Crystal, Symmetry, System, Functional, Remark, Result
monoclinic GeTa2O6, Cc, "W-on-Ta substitution, 4a site at x = 0.33, y = 0.25, z = 0.03, growth conditions giving the lowest defect formation energy", r²SCAN with HSE06 band edges, -, "defect formation energy ΔHD,q (q = +1, EF = EV) -1.21 eV; defect formation energy ΔHD,q (q = 0, EF = EV) 1.04 eV; defect formation energy ΔHD,q (q = -1, EF = EV) 3.71 eV"
orthorhombic CdCu2SiSe4, Pmn21, "antisite Cd on the Cu sublattice, at the defect's most favorable μ limit", r²SCAN with HSE06 band edges, further charges may be stable, "defect formation energy ΔHD,q (q = -1, EF = EV) 3.75 eV"
zircon-type VScO4, -, "Si-on-vanadium substitution, at the defect's most favorable μ limit", r²SCAN with HSE06 band edges, further charges may be stable, "defect formation energy ΔHD,q (q = +1, EF = EV) 2.45 eV; defect formation energy ΔHD,q (q = 0, EF = EV) 1.97 eV; defect formation energy ΔHD,q (q = -1, EF = EV) 3.03 eV"
tetragonal Y2Ba3O6, I4/mmm, "La-on-Ba substitution, 2a site at x = 0, y = 0, z = 0, growth conditions giving the lowest defect formation energy", r²SCAN with HSE06 band edges, further charges may be stable, "defect formation energy ΔHD,q (q = +1, EF = EV) -3.66 eV"
cubic CdO, Fm-3m, "Cl-on-O substitution, at the defect's most favorable μ limit", r²SCAN with HSE06 band edges, further charges may be stable, "defect formation energy ΔHD,q (q = +1, EF = EV) -0.69 eV; defect formation energy ΔHD,q (q = 0, EF = EV) 0.21 eV"
tetragonal V2ZrCaO8, I-4m2, "antisite Zr on the vanadium sublattice, Wyckoff site 2b, x = 0, y = 0, z = 0.5, growth conditions minimizing the defect formation energy", r²SCAN with HSE06 band edges, -, "defect formation energy ΔHD,q (q = +3, EF = EV) 0.81 eV; defect formation energy ΔHD,q (q = +2, EF = EV) 0.67 eV; defect formation energy ΔHD,q (q = -1, EF = EV) 5.01 eV"
hexagonal SnBaSi3O9, P-6c2, "Sb-on-Sn substitution, at the defect's most favorable μ limit", r²SCAN with HSE06 band edges, -, "defect formation energy ΔHD,q (q = 0, EF = EV) 1.28 eV"
LaNbO4, I41/a, "interstitial Nb, in the growth that favours it most", r²SCAN with HSE06 band edges, further charges may be stable, "defect formation energy ΔHD,q (q = -1, EF = EV) 8.19 eV"
trigonal Mo3InLiO8, P3m1, "Re-on-Mo substitution, at the defect's most favorable μ limit", r²SCAN with HSE06 band edges, further charges may be stable, "defect formation energy ΔHD,q (q = +1, EF = EV) -1.38 eV; defect formation energy ΔHD,q (q = 0, EF = EV) 0.22 eV"
trigonal InSiO3, P-31m, "C-on-O substitution, at the defect's most favorable μ limit", r²SCAN with HSE06 band edges, -, "defect formation energy ΔHD,q (q = +3, EF = EV) 0.50 eV"
alpha-TiNI, Pmmn, "Te-on-I substitution, in equilibrium with the host's decomposition products", r²SCAN+rVV10 with HSE06 band edges, -, "defect formation energy ΔHD,q (q = +3, EF = EV) 1.00 eV"
Li2TaNbO6, R3, "Nb vacancy, in the growth that favours it most", r²SCAN with HSE06 band edges, further charges may be stable, "defect formation energy ΔHD,q (q = +3, EF = EV) 2.24 eV; defect formation energy ΔHD,q (q = +1, EF = EV) 5.53 eV"
monoclinic In2BaO4, P21/c, "interstitial Ba, at the defect's most favorable μ limit", r²SCAN with HSE06 band edges, further charges may be stable, "defect formation energy ΔHD,q (q = +2, EF = EV) -0.77 eV"
Ba4Ga2O7, P21/c, "Cl on O's site, site 4e at 0.01 0.66 0.18, in the growth that favours it most", r²SCAN with HSE06 band edges, -, "defect formation energy ΔHD,q (q = +1, EF = EV) -1.77 eV"
La2SnS5, Pbam, "Mn on Sn's site, in the growth that favours it most", r²SCAN with HSE06 band edges, further charges may be stable, "defect formation energy ΔHD,q (q = -1, EF = EV) 1.24 eV"
rhombohedral Al6C3N2, R-3m, "C vacancy, 6c site (0, 0, 0.13), most favorable growth conditions for this defect", r²SCAN with HSE06 band edges, further charges may be stable, "defect formation energy ΔHD,q (q = +2, EF = EV) -0.27 eV"
o-HfO2, Pca21, "F-on-O substitution, 4a site at x = 0.13, y = 0.43, z = 0.36, growth conditions giving the lowest defect formation energy", r²SCAN with HSE06 band edges, -, "defect formation energy ΔHD,q (q = 0, EF = EV) 1.14 eV"
cubic TiMg6O8, Fm-3m, "Al-on-Ti substitution, at the defect's most favorable μ limit", r²SCAN with HSE06 band edges, further charges may be stable, "defect formation energy ΔHD,q (q = 0, EF = EV) 1.29 eV"
orthorhombic TaZn2N3, Cmc21, "Fe-on-Zn substitution, in equilibrium with the host's decomposition products", r²SCAN with HSE06 band edges, -, "defect formation energy ΔHD,q (q = +4, EF = EV) -0.61 eV"
monoclinic Ga2Pr4O9, P21/c, "Mg-on-Ga substitution, 4e position (0.15, 0.19, 0.62), grown under conditions most conducive to this defect", r²SCAN with HSE06 band edges, -, "defect formation energy ΔHD,q (q = +2, EF = EV) 0.62 eV"
Li4UO5, I4/m, "Nb on U's site, in the growth that favours it most", r²SCAN with HSE06 band edges, -, "defect formation energy ΔHD,q (q = 0, EF = EV) 1.48 eV; defect formation energy ΔHD,q (q = -1, EF = EV) 2.62 eV"
monoclinic Sr2TiO9P2, Cc, "Nb-on-Ti substitution, at the defect's most favorable μ limit", r²SCAN with HSE06 band edges, further charges may be stable, "defect formation energy ΔHD,q (q = +1, EF = EV) -3.59 eV; defect formation energy ΔHD,q (q = 0, EF = EV) 0.24 eV; defect formation energy ΔHD,q (q = -1, EF = EV) 5.55 eV"
triclinic V2Bi4O11, P-1, "interstitial vanadium, at the defect's most favorable μ limit", r²SCAN with HSE06 band edges, further charges may be stable, "defect formation energy ΔHD,q (q = +5, EF = EV) -6.89 eV; defect formation energy ΔHD,q (q = +3, EF = EV) -2.29 eV; defect formation energy ΔHD,q (q = +2, EF = EV) 0.29 eV"
trigonal YTbRb2O4, P-3m1, "Gd-on-Tb substitution, at the defect's most favorable μ limit", r²SCAN with HSE06 band edges, -, "defect formation energy ΔHD,q (q = 0, EF = EV) 0.01 eV"
Hg2P2O7·2H2O, P-1, "Mg on Hg's site, site 2i at 0.19 0.23 0.02, in equilibrium with the phases into which the crystal would decompose", r²SCAN with HSE06 band edges, -, "defect formation energy ΔHD,q (q = +1, EF = EV) -0.23 eV; defect formation energy ΔHD,q (q = 0, EF = EV) 0.68 eV"
tetragonal CuPN2, I-42d, "O-on-N substitution, in equilibrium with the host's decomposition products", r²SCAN with HSE06 band edges, -, "defect formation energy ΔHD,q (q = +1, EF = EV) 0.37 eV"
monoclinic TaMgLaSrO6, Pc, "Co-on-Mg substitution, at the defect's most favorable μ limit", r²SCAN with HSE06 band edges, further charges may be stable, "defect formation energy ΔHD,q (q = 0, EF = EV) 0.20 eV"
KSnO(PO4), Pna21, "Sb on Sn's site, site 4a at 0.25 0.75 0.8, in the growth that favours it most", r²SCAN with HSE06 band edges, -, "defect formation energy ΔHD,q (q = 0, EF = EV) 1.29 eV"
orthorhombic Nb2Ba2O7, Cmc21, "O vacancy, 4a site at x = 0, y = 0.3, z = 0.21, growth conditions giving the lowest defect formation energy", r²SCAN with HSE06 band edges, further charges may be stable, "defect formation energy ΔHD,q (q = 0, EF = EV) 1.93 eV"
L-SbOF, -, "interstitial F, at the defect's most favorable μ limit", r²SCAN+rVV10 with HSE06 band edges, -, "defect formation energy ΔHD,q (q = +1, EF = EV) -0.17 eV"
tetragonal ordered PbZr0.5Ti0.5O3, P4mm, "Al-on-Ti substitution, at the defect's most favorable μ limit", r²SCAN with HSE06 band edges, further charges may be stable, "defect formation energy ΔHD,q (q = 0, EF = EV) 1.59 eV"
rhombohedral Ba2NH, R-3m, "interstitial N, at the defect's most favorable μ limit", r²SCAN with HSE06 band edges, further charges may be stable, "defect formation energy ΔHD,q (q = +3, EF = EV) -1.28 eV; defect formation energy ΔHD,q (q = +2, EF = EV) -1.01 eV; defect formation energy ΔHD,q (q = +1, EF = EV) -0.54 eV; defect formation energy ΔHD,q (q = 0, EF = EV) 0.49 eV; defect formation energy ΔHD,q (q = -1, EF = EV) 1.50 eV"